| crystal | system | method | remark | result |
|---|---|---|---|---|
| reaction MoHCp(CO)2* → MoH(CO)2* + (Cp)* on Mo(110) | - | RPBE//rev-vdW-DF2 | a lower path, on which other bonds change too, may exist; DFT didn't follow the whole path | activation energy from the adsorbed reactant 2.36 eV |
| reaction Ru(PhEt)(chd)* → Ru(PhEt)* + chd* on Ru(0001) precovered with 10.1 H per nm² | 1.59 nm² cell, PhEt: ethylbenzene, chd: 1,3-cyclohexadiene | optB88-vdW//rev-vdW-DF2 | the same calculation in rev-vdW-DF2 missed its lab check on clean surfaces' barriers; the search may have missed a lower arrangement of the layer; only an estimate, as no saddle converged | activation energy from the adsorbed reactant 3.57 eV; transition-state energy referenced to the vapour-phase reactant 2.05 eV |
| dissociation step *CH3CH2C(C)(O)CHCHC → *CH3CH2C(O)CHCHC + *C on the (211) facet of Rh | - | optB88-vdW//rev-vdW-DF2 | the same calculation in rev-vdW-DF2 missed its lab check | activation energy from the adsorbed reactant 0.85 eV |